Simulation summary

orthorhombic In8Sb7As (Fmm2) / PET-OMat-S (machine-learned potential) / formation energy -0.12 eV per atom
orthorhombic CuZnSn4O10 (Amm2) / revTPSS (remark: doubtful: it includes the strain energy of another functional's geometry) / formation energy -1.41 eV per atom
cubic YHg (Pm-3m) / PBE / formation energy -0.52 eV per atom
Li6BiAs (P4/mmm) / MACE-MPA-0 (machine-learned potential) / formation energy -0.59 eV per atom